First-principles data

[SCAN+rVV10] SnH₄ (I-43m, cubic): calculated min. direct gap = 6.009 eV
[PET-OMat-S (machine-learned potential)] GaRhSrO₆ (P312, trigonal): mean atomic volume = 14.0 Å3/atom
[PET-OMat-S (machine-learned potential)] Co₃Rh₃Mo₂ (Amm2, orthorhombic): mean atomic volume = 13.0 Å3/atom
[r²SCAN] MgIn2P2 (P63/mmc): E_form = -0.41 eV atom⁻¹
[GGA-PBEsol] Ir₃UB₂ (P6/mmm, hexagonal), +0.5% [0001] uniaxial strain: DOS near EF (about ±0.2 eV) = 1.155 states/eV per atom, spin polarization ratio near the Fermi energy = 75.08 %, max. atomic spin moment ms = 1.800 μB, E_strained − E_unstrained = 0.180 meV/atom, applied uniaxial stress (σ > 0 for tension) = 1.061 GPa
[SevenNet-l3i5 (machine-learned potential)] MoKCsOF₅ (Imm2, orthorhombic), under biaxial strain of -2% in the (010) plane: mean atomic volume = 20.9 Å3/atom
[PET-OMat-S (machine-learned potential)] Mg3BN3 (P4/mmm), +1.5% uniaxial strain along [001]: E_strained − E_unstrained = 1.529 meV/atom, applied uniaxial stress (σ > 0 for tension) = 3.010 GPa
[r²SCAN] TiFeBiSrO₆ (R3, rhombohedral) (remark: not the ground state; doubtful): hole effective mass (harmonic mean over directions) = 1.090 m_0
[GGA-PBEsol] LaFeAl4 (Pmma): mean atomic volume = 17.9 Å3/atom
[r2SCAN+D4] C₉H₃Cl₂NO₂S (C2/c, monoclinic), 4.5 GPa (remark: doubtful): hole effective mass (harmonic mean over directions) = 3.577 m_0
[HSE] NbBi₃O₇ (C222₁, orthorhombic), +2.4% (010) biaxial strain, out-of-plane dimension fixed: calculated min. direct gap = 3.197 eV
[TM] Al₃Pd₄La (C2/m, monoclinic), under biaxial strain of +2% in the (0001) plane: DOS near EF (about ±0.2 eV) = 0.530 states/eV per atom
[OFR2] LaCu5 (F-43m): DOS near EF (about ±0.2 eV) = 0.495 states/eV per atom
[GGA-PBEsol] Ga₁₀Cu₃FeBa₂ (Cm, monoclinic), 7.5 GPa: mean atomic volume = 16.6 Å3/atom
[SevenNet-l3i5 (machine-learned potential)] BiAu₂SrF₈ (P-1, triclinic): bulk modulus B0 = 33 GPa
[r²SCAN] Cd₆Zn₄SeSTe₈ (P1, triclinic), under biaxial strain of -1% in the (001) plane: unit cell dimension a = 7.576 Å, lattice parameter b = 8.768 Å, c = 10.04 Å, theoretical density = 5.639 g/cc, average nearest-neighbour interatomic distance = 2.598 Å, minimum first-shell distance around S = 2.343 Å
[GGA-PBEsol] GaAl₂InSb₃As (Pm, monoclinic), under biaxial strain of +1% in the (001) plane: mean atomic volume = 29.1 Å3/atom
[r²SCAN] Ni₇Pt (Cmmm, orthorhombic) (remark: doubtful: it includes the strain energy of another functional's geometry): E_form = -0.04 eV atom⁻¹
[LDA] In₄Cu₄Pb₃Mg₃ (Cm, monoclinic), 88% unlike-species pairs, Cm ordering: calculated electronic band gap = 0.00 eV
[GW (G0W0@HSE06)] TiZrHf₂O₈ (C2/m, monoclinic): calculated electronic band gap = 4.71 eV
[r²SCAN] Sr2Nb2O7 (Cmc21): calculated electronic band gap = 3.16 eV [experimental value: band gap 3.9 eV (layered perovskite)]
[GGA-PBEsol] Cr4Mo3 (C2/m), +1.5% biaxial strain in the (001) plane: mean atomic volume = 13.3 Å3/atom
[HISS] TiAg₂N₂ (P-3m1, trigonal): bulk modulus B0 = 156 GPa
[SevenNet-l3i5 (machine-learned potential)] K2NaZrOF5 (I4mm): mean atomic volume = 16.9 Å3/atom
[r²SCAN] Nb₄NaK₃O₁₂ (Im-3m, cubic), under biaxial strain of -3.6% in the (111) plane (remark: doubtful: the result may have an error that comes from the set-up or the analysis): electron band mass = 0.41 m_0
[HSE] RhZnTe (F-43m, cubic): DOS near EF (about ±0.2 eV) = 0.373 states/eV per atom, Fermi velocity averaged over the Fermi surface = 8.125 10⁵ m/s
[DSH] CH3N3O2Se (P-1), at 4 GPa: calculated electronic band gap = 6.71 eV
[LDA (VWN)] NbCu (Pm-3m, cubic), lattice fixed to that of CuZr: DOS near EF (about ±0.2 eV) = 0.790 states/eV per atom, Fermi velocity averaged over the Fermi surface = 3.566 10⁵ m/s
[SevenNet-l3i5 (machine-learned potential)] ZrTe₃Se (Ama2, orthorhombic): bulk modulus B0 = 19 GPa
[GGA-PBEsol] CaO, under biaxial strain of -2.4% in the (110) plane: hole effective mass (harmonic mean over directions) = 0.823 m_0, E_strained − E_unstrained = 13.24 meV/atom, mean biaxial stress (tension positive) = -6.418 GPa
[evGW@r2SCAN] ScGe₂SbTe₅ (P3m1, trigonal): calculated min. direct gap = 0.638 eV
[r2SCAN+rVV10] Fe₃GeTe₂ (P6₃/mmc, hexagonal): E_form = -0.08 eV atom⁻¹